Computed values

1. A15 Nb₃Ir, substitutional Pd on the Nb site, substituted fraction x = 1/24: HISS DOS within ~0.4 eV of EF 0.445 states/eV per atom